DFT results

r2SCAN molecular dynamics run on bare W(110), one impact of a neutral 5 eV H atom, incident along the normal, on a line that passes 0.87 Å from W at the top and 0.84 Å from W 2.1 Å below the top, slab at 0 K (remark: not checked against measurements; the error in the total energy is over a tenth of the energy lost; one trajectory, not a mean; leaves out the loss to the electrons, which may be larger) finished: kinetic energy of the reflected H = 4.82 eV, share of its energy that the reflected H keeps = 96.4 %